DFT results

crystal  space group  case  method  remark  result  measured
2H-CuGaO2  P63/mmc  -0.5% biaxial strain in the (11-20) plane  LDA  doubtful  mh* (harmonic average over directions) 3.140 m_e  -
tetragonal LiBSiO4  I-4  in the unit cell of LiBGeO4  r²SCAN  doubtful  mh* (harmonic average over directions) 2.498 m_e  -
monoclinic SnGe3Se2S2  Pm  +1.5% (001) biaxial strain  PW91  -  mh* (harmonic average over directions) 0.524 m_e  -
trigonal SnSi7C8  P3m1  -1.2% (0001) biaxial strain  r²SCAN+SOC  -  mh* (harmonic average over directions) 0.716 m_e  -
hexagonal LiBaP  P-62m  -  GGA-PBEsol  -  mh* (harmonic average over directions) 0.295 m_e; Hill-averaged shear modulus GH 16.60 GPa; Young's modulus (Voigt–Reuss–Hill average) 43.77 GPa; c11 49.14 GPa; c12 33.47 GPa  -
trigonal Al4TeSe2S  P3m1  -  PBE+D3(BJ)  -  mh* (harmonic average over directions) 0.314 m_e; Hill-averaged shear modulus GH 18.44 GPa; Young's modulus (Voigt–Reuss–Hill average) 46.01 GPa; c11 90.30 GPa; c12 23.58 GPa  -
BaSnS2  P21/c  -1% uniaxial strain along [010]  r²SCAN  -  mh* (harmonic average over directions) 0.518 m_e; strain energy 0.403 meV per atom; uniaxial stress (tension positive) -0.443 GPa  -
trigonal GeSi2  P-3m1  +2% (0001) biaxial strain  LDA  -  mh* (harmonic average over directions) 0.226 m_e; strain energy 10.49 meV per atom; mean in-plane stress σ∥ (positive = tensile) 4.008 GPa  -
vacancy-ordered double perovskite cesium platinum iodide  -  +2.4% biaxial strain in (111), no Poisson relaxation  r²SCAN  doubtful  mh* (harmonic average over directions) 1.079 m_e  -
trigonal InGaN2  P3m1  -1.5% (11-20) biaxial strain  r²SCAN  -  mh* (harmonic average over directions) 0.263 m_e; strain energy 5.525 meV per atom; mean in-plane stress σ∥ (positive = tensile) -4.510 GPa  -
rhombohedral CdZn4Se5  R3m  -1.5% (0001) biaxial strain  GGA-PBEsol  -  mh* (harmonic average over directions) 0.286 m_e; strain energy 4.216 meV per atom; mean in-plane stress σ∥ (positive = tensile) -1.797 GPa  -
cubic indium phosphide  F-43m  -  PBE+SOC  -  mh* (harmonic average over directions) 0.092 m_e  hole mass = 0.6 m_e (298 K, density-of-states)